Calculated properties

According to r2SCAN, N at the Σ9 (111)/(-1-15)[1-10] asymmetric tilt grain boundary in fcc Cu (1.0 solute atoms per nm²) (remark: this method missed its lab check; a lower structure may exist) has a lowest segregation energy E_seg,min with respect to the most stable solute site in bulk Cu (negative if bound) of -0.51 eV.